Computed values

- orthorhombic copper disulphide (CuS2) (Pnnm), (100) surface plane, 9.4 Å film: DFT (PBE) density of electronic states g(E) within roughly 0.2 eV on either side of the Fermi level 0.546 states/eV per atom
- rhombohedral InGaSe3 (R3m), 2D form, 3 layers: PBE+D3(BJ) calculated E_gap 0.00 eV